DFT results

## monoclinic Mn3Co2Ni7 (P2/m, No. 10), -0.8% equibiaxial strain in (001)
PBEsol results
computed band gap: 0.0 eV

## hexagonal La2O2S
PBE results
computed band gap: 3.1 eV

## hexagonal ZrSiC2 (P6_3mc, No. 186), -3% equibiaxial strain in (0001), other strain components zero
GW (G₀W₀@PBE) results
computed band gap: 1.0 eV

## tetragonal LiZnPSe4 (I-4, No. 82)
HSE06 results
computed smallest direct gap: 3.024 eV